When Ca4Zr3O10 (I4/mmm) is calculated with DFT-PBEsol, the hole eff. mass (directional harmonic avg.) is 1.388 mₑ.